First-principles data

PBEsol on HSE06 geometries gives a Ni-on-Sn substitution in rutile SnO2 (charge -1, spin 3/2, about D2h symmetry, nucleus: Ni with 6 O at 2.00 to 2.03 Å, part of the defect and with the most spin) (remark: transition-metal guests' couplings missed their lab check; the ground state is unsure; much of the isotropic part may be the PAW potential's error; the orbital term is left out, and may be large) a ⁶¹Ni isotropic hyperfine coupling constant a_iso of 50.9 MHz.

r2SCAN molecular dynamics predicts that the recoil ejection of Ti from the surface of bare C54-TiSi2(001) (kick along the outward normal to the Ti atom, which has 2 Ti-Ti and 8 Ti-Si bonds to the surface and lies 0.07 Å below the highest atom, 1.57 nm² cell at 0 K, one trajectory after a recoil of 7.239 eV) has a potential energy gained by the system at time 103.02 fs of 6.02 eV and a potential energy gained by the system at time 130.84 fs of 6.11 eV.